Computed values

CaSrO2 (P-3m1)
functional: rigid-ion Morse (force field)
ΔE relative to the P-3m1 ordered structure (25% unlike pairs): -0.056 meV/atom